- MoTe8Ti2Zr [P2/m]: mBEEF calculated electronic band gap 0.0 eV
- Co4Sc5Sn [P4/mmm]: HSE03 (remark: doubtful: it relaxed to a cell whose proportions differ from the given one's by over 8%) calculated electronic band gap 0.0 eV
- RuY [P63/mmc]: r²SCAN-L calculated electronic band gap 0.0 eV
- AlClSe [Pmmn], 0.5 GPa: vdW-DF-cx calculated electronic band gap 1.3 eV
- In2PdAu3Sn3 [P3m1]: PBEsol+DMFT calculated electronic band gap 0.0 eV
- S4SnTe [P-1], (100) in-plane biaxial strain of +0.5%: revM11 calculated electronic band gap 5.9 eV
- FeMnNbSc [F-43m]: GGA-PBEsol calculated electronic band gap 0.0 eV
- LiCa2AgCl6 [R3], +2% biaxial strain in the (0001) plane: HSE calculated electronic band gap 5.2 eV
- PtSi2 [Pnnm]: TPSS calculated electronic band gap 0.0 eV
- bismuth oxyfluoride (BiOF) [R-3m], 6 GPa: HSE calculated electronic band gap 4.2 eV; vs measured: BiOF (P4/nmm) at ambient pressure: band gap 3.6 eV (approximate value)
- AlNb2Pt5 [Pmmm]: WC calculated electronic band gap 0.0 eV
- Ga2In4SSe5 [P3m1], +2.4% strain applied along the [1-100] axis: HSE06+D3 calculated electronic band gap 1.2 eV